First-principles data

[LDA] ZnGeN2 (R-3m, #166), neutral point defect V_{Zn}, 28-atom supercell (remark: doubtful): net spin moment of the cell = 0.323 μB, largest spin moment on one atom = 0.027 μB